Simulation summary

Compound & Symmetry & Theory & Volume [A^3/atom] \\
\hline
orthorhombic Ho$_2$TeSe$_2$ & Immm & r2SCAN+rVV10 & 30.9 \\